Simulation summary

DFT-r2SCAN gives ScNi₆B₄ (space group I4̄2m, tetragonal) an interband part of Im ε(ω) at a photon energy of 3 eV of 13 and an interband part of Im ε(ω) at a photon energy of 5 eV of 5.5.

DFT-r2SCAN gives Ni₉Cu₂Ga (space group P4/mmm, tetragonal) an interband part of Im ε(ω) at a photon energy of 3 eV of 9.7 and an interband part of Im ε(ω) at a photon energy of 5 eV of 7.0.

DFT-r2SCAN predicts that SrRuPdAs₂ (space group I4̄m2, tetragonal) has an interband part of Im ε(ω) at a photon energy of 0.5 eV of 47, an interband part of Im ε(ω) at a photon energy of 0.75 eV of 25, an interband part of Im ε(ω) at a photon energy of 1 eV of 19, an interband part of Im ε(ω) at a photon energy of 1.25 eV of 14, an interband part of Im ε(ω) at a photon energy of 1.5 eV of 13 and an interband part of Im ε(ω) at a photon energy of 2 eV of 12.

DFT-r2SCAN gives La₂PtCuAs₂O₂ (space group P4̄m2, tetragonal) an interband part of Im ε(ω) at a photon energy of 0.5 eV of 18, an interband part of Im ε(ω) at a photon energy of 0.75 eV of 9.4, an interband part of Im ε(ω) at a photon energy of 1 eV of 4.1, an interband part of Im ε(ω) at a photon energy of 1.25 eV of 1.6, an interband part of Im ε(ω) at a photon energy of 1.5 eV of 1.5 and an interband part of Im ε(ω) at a photon energy of 2 eV of 0.58.

DFT-r2SCAN gives Ca₂PtGe₃ (space group Fmmm, orthorhombic) an interband part of Im ε(ω) at a photon energy of 3 eV of 12 and an interband part of Im ε(ω) at a photon energy of 5 eV of 6.0.

DFT-r2SCAN predicts that Ba₂Pt₂InSn₃ (space group Cm, monoclinic) has an interband part of Im ε(ω) at a photon energy of 0.5 eV of 49, an interband part of Im ε(ω) at a photon energy of 0.75 eV of 32, an interband part of Im ε(ω) at a photon energy of 1 eV of 19, an interband part of Im ε(ω) at a photon energy of 1.25 eV of 16, an interband part of Im ε(ω) at a photon energy of 1.5 eV of 13 and an interband part of Im ε(ω) at a photon energy of 2 eV of 13.

DFT-r2SCAN predicts that Mg2Pd3Au3 (space group Pmmm) has an interband part of Im ε(ω) at a photon energy of 3 eV of 9.1 and an interband part of Im ε(ω) at a photon energy of 5 eV of 4.8.

DFT-r2SCAN predicts that ZrIrAl₅ (space group P4/mmm, tetragonal) has an interband part of Im ε(ω) at a photon energy of 3 eV of 13 and an interband part of Im ε(ω) at a photon energy of 5 eV of 10.

r2SCAN+rVV10 gives La5P4S (space group I4/mmm) an interband part of Im ε(ω) at a photon energy of 0.5 eV of 5.6, an interband part of Im ε(ω) at a photon energy of 0.75 eV of 1.9, an interband part of Im ε(ω) at a photon energy of 1 eV of 0.88, an interband part of Im ε(ω) at a photon energy of 1.25 eV of 1.4, an interband part of Im ε(ω) at a photon energy of 1.5 eV of 3.6 and an interband part of Im ε(ω) at a photon energy of 2 eV of 7.0.

DFT-r2SCAN predicts that Mg6Pd5Cu (space group Immm) has an interband part of Im ε(ω) at a photon energy of 0.5 eV of 57, an interband part of Im ε(ω) at a photon energy of 0.75 eV of 16, an interband part of Im ε(ω) at a photon energy of 1 eV of 7.5, an interband part of Im ε(ω) at a photon energy of 1.25 eV of 4.8, an interband part of Im ε(ω) at a photon energy of 1.5 eV of 3.7 and an interband part of Im ε(ω) at a photon energy of 2 eV of 5.5.

DFT-r2SCAN gives ZrTaNi₆ (space group P6̄m2, hexagonal) an interband part of Im ε(ω) at a photon energy of 0.5 eV of 18, an interband part of Im ε(ω) at a photon energy of 0.75 eV of 25, an interband part of Im ε(ω) at a photon energy of 1 eV of 21, an interband part of Im ε(ω) at a photon energy of 1.25 eV of 35, an interband part of Im ε(ω) at a photon energy of 1.5 eV of 42 and an interband part of Im ε(ω) at a photon energy of 2 eV of 33.

DFT-r2SCAN predicts that YHfAu₆ (space group Pmm2, orthorhombic) has an interband part of Im ε(ω) at a photon energy of 0.5 eV of 85, an interband part of Im ε(ω) at a photon energy of 0.75 eV of 53, an interband part of Im ε(ω) at a photon energy of 1 eV of 34, an interband part of Im ε(ω) at a photon energy of 1.25 eV of 25, an interband part of Im ε(ω) at a photon energy of 1.5 eV of 17 and an interband part of Im ε(ω) at a photon energy of 2 eV of 14.

DFT-r2SCAN predicts that Sc₂Ni (space group P6̄2m, hexagonal) has an interband part of Im ε(ω) at a photon energy of 0.5 eV of 32, an interband part of Im ε(ω) at a photon energy of 0.75 eV of 16, an interband part of Im ε(ω) at a photon energy of 1 eV of 19, an interband part of Im ε(ω) at a photon energy of 1.25 eV of 29, an interband part of Im ε(ω) at a photon energy of 1.5 eV of 22 and an interband part of Im ε(ω) at a photon energy of 2 eV of 16.

DFT-r2SCAN predicts that Ca5PtAu2 (space group Pbam) has an interband part of Im ε(ω) at a photon energy of 0.5 eV of 55, an interband part of Im ε(ω) at a photon energy of 0.75 eV of 39, an interband part of Im ε(ω) at a photon energy of 1 eV of 33, an interband part of Im ε(ω) at a photon energy of 1.25 eV of 29, an interband part of Im ε(ω) at a photon energy of 1.5 eV of 21 and an interband part of Im ε(ω) at a photon energy of 2 eV of 11.

DFT-r2SCAN gives RhInSn₃ (space group C2/m, monoclinic) an interband part of Im ε(ω) at a photon energy of 0.5 eV of 62, an interband part of Im ε(ω) at a photon energy of 0.75 eV of 42, an interband part of Im ε(ω) at a photon energy of 1 eV of 49, an interband part of Im ε(ω) at a photon energy of 1.25 eV of 43, an interband part of Im ε(ω) at a photon energy of 1.5 eV of 40 and an interband part of Im ε(ω) at a photon energy of 2 eV of 36.

DFT-r2SCAN predicts that Ni8SiP2 (space group Immm) has an interband part of Im ε(ω) at a photon energy of 3 eV of 9.8 and an interband part of Im ε(ω) at a photon energy of 5 eV of 7.5.

DFT-r2SCAN gives MgTa₂Ni₉ (space group P4/mmm, tetragonal) an interband part of Im ε(ω) at a photon energy of 0.5 eV of 8.4, an interband part of Im ε(ω) at a photon energy of 0.75 eV of 19, an interband part of Im ε(ω) at a photon energy of 1 eV of 38, an interband part of Im ε(ω) at a photon energy of 1.25 eV of 47, an interband part of Im ε(ω) at a photon energy of 1.5 eV of 56 and an interband part of Im ε(ω) at a photon energy of 2 eV of 39.

DFT-r2SCAN gives La2Pt3Ge (space group Pmm2) an interband part of Im ε(ω) at a photon energy of 0.5 eV of 60, an interband part of Im ε(ω) at a photon energy of 0.75 eV of 51, an interband part of Im ε(ω) at a photon energy of 1 eV of 38, an interband part of Im ε(ω) at a photon energy of 1.25 eV of 29, an interband part of Im ε(ω) at a photon energy of 1.5 eV of 22 and an interband part of Im ε(ω) at a photon energy of 2 eV of 14.

DFT-r2SCAN predicts that La2Ni4GeAs3 (space group P-4m2) has an interband part of Im ε(ω) at a photon energy of 0.5 eV of 45, an interband part of Im ε(ω) at a photon energy of 0.75 eV of 35, an interband part of Im ε(ω) at a photon energy of 1 eV of 23, an interband part of Im ε(ω) at a photon energy of 1.25 eV of 19, an interband part of Im ε(ω) at a photon energy of 1.5 eV of 14 and an interband part of Im ε(ω) at a photon energy of 2 eV of 14.

DFT-r2SCAN gives Sc₆P₂S (space group P2₁/c, monoclinic) an interband part of Im ε(ω) at a photon energy of 0.5 eV of 42, an interband part of Im ε(ω) at a photon energy of 0.75 eV of 28, an interband part of Im ε(ω) at a photon energy of 1 eV of 23, an interband part of Im ε(ω) at a photon energy of 1.25 eV of 17, an interband part of Im ε(ω) at a photon energy of 1.5 eV of 15 and an interband part of Im ε(ω) at a photon energy of 2 eV of 10.

DFT-r2SCAN predicts that YRhC2 (space group Amm2) has an interband part of Im ε(ω) at a photon energy of 3 eV of 10 and an interband part of Im ε(ω) at a photon energy of 5 eV of 7.4.

DFT-r2SCAN gives Au₆Zn₈Ga (space group R3̄, rhombohedral) an interband part of Im ε(ω) at a photon energy of 3 eV of 13 and an interband part of Im ε(ω) at a photon energy of 5 eV of 4.2.

DFT-r2SCAN gives NbCoGa (space group P6₃/mmc, hexagonal) an interband part of Im ε(ω) at a photon energy of 0.5 eV of 61, an interband part of Im ε(ω) at a photon energy of 0.75 eV of 42, an interband part of Im ε(ω) at a photon energy of 1 eV of 36, an interband part of Im ε(ω) at a photon energy of 1.25 eV of 34, an interband part of Im ε(ω) at a photon energy of 1.5 eV of 31 and an interband part of Im ε(ω) at a photon energy of 2 eV of 27.

DFT-r2SCAN gives Zr₃Ru₄Sb (space group R3̄m, rhombohedral) an interband part of Im ε(ω) at a photon energy of 0.5 eV of 18, an interband part of Im ε(ω) at a photon energy of 0.75 eV of 9.8, an interband part of Im ε(ω) at a photon energy of 1 eV of 11, an interband part of Im ε(ω) at a photon energy of 1.25 eV of 21, an interband part of Im ε(ω) at a photon energy of 1.5 eV of 28 and an interband part of Im ε(ω) at a photon energy of 2 eV of 20.

DFT-r2SCAN predicts that Sc₄Mg₃Zr (space group P4/mmm, tetragonal) has an interband part of Im ε(ω) at a photon energy of 0.5 eV of 67, an interband part of Im ε(ω) at a photon energy of 0.75 eV of 47, an interband part of Im ε(ω) at a photon energy of 1 eV of 37, an interband part of Im ε(ω) at a photon energy of 1.25 eV of 25, an interband part of Im ε(ω) at a photon energy of 1.5 eV of 20 and an interband part of Im ε(ω) at a photon energy of 2 eV of 14.

DFT-r2SCAN predicts that Mg₃Ag₄Al (space group I4/mmm, tetragonal) has an interband part of Im ε(ω) at a photon energy of 3 eV of 7.4 and an interband part of Im ε(ω) at a photon energy of 5 eV of 2.2.

r2SCAN+rVV10 predicts that Hf₂TaSe₆ (space group C2/m, monoclinic) has an interband part of Im ε(ω) at a photon energy of 3 eV of 3.7 and an interband part of Im ε(ω) at a photon energy of 5 eV of 7.4.

DFT-r2SCAN predicts that K3Zn4F12 (space group Im-3m) has an interband part of Im ε(ω) at a photon energy of 0.5 eV of 0.89, an interband part of Im ε(ω) at a photon energy of 0.75 eV of 0.21, an interband part of Im ε(ω) at a photon energy of 1 eV of 0.08, an interband part of Im ε(ω) at a photon energy of 1.25 eV of 0.34, an interband part of Im ε(ω) at a photon energy of 1.5 eV of 0.21 and an interband part of Im ε(ω) at a photon energy of 2 eV of 0.34.

DFT-r2SCAN gives Ni₃GaGe₃ (space group R3̄, rhombohedral) an interband part of Im ε(ω) at a photon energy of 0.5 eV of 30, an interband part of Im ε(ω) at a photon energy of 0.75 eV of 24, an interband part of Im ε(ω) at a photon energy of 1 eV of 24, an interband part of Im ε(ω) at a photon energy of 1.25 eV of 23, an interband part of Im ε(ω) at a photon energy of 1.5 eV of 24 and an interband part of Im ε(ω) at a photon energy of 2 eV of 21.

DFT-r2SCAN predicts that Sr3In2Sn2 (space group Immm) has an interband part of Im ε(ω) at a photon energy of 3 eV of 12 and an interband part of Im ε(ω) at a photon energy of 5 eV of 5.1.

DFT-r2SCAN predicts that AgGa₉Al₂ (space group C2/m, monoclinic) has an interband part of Im ε(ω) at a photon energy of 0.5 eV of 179, an interband part of Im ε(ω) at a photon energy of 0.75 eV of 73, an interband part of Im ε(ω) at a photon energy of 1 eV of 48, an interband part of Im ε(ω) at a photon energy of 1.25 eV of 44, an interband part of Im ε(ω) at a photon energy of 1.5 eV of 39 and an interband part of Im ε(ω) at a photon energy of 2 eV of 34.

DFT-r2SCAN predicts that CaFe₃Si₂ (space group P6/mmm, hexagonal) has an interband part of Im ε(ω) at a photon energy of 0.5 eV of 45, an interband part of Im ε(ω) at a photon energy of 0.75 eV of 41, an interband part of Im ε(ω) at a photon energy of 1 eV of 44, an interband part of Im ε(ω) at a photon energy of 1.25 eV of 44, an interband part of Im ε(ω) at a photon energy of 1.5 eV of 22 and an interband part of Im ε(ω) at a photon energy of 2 eV of 19.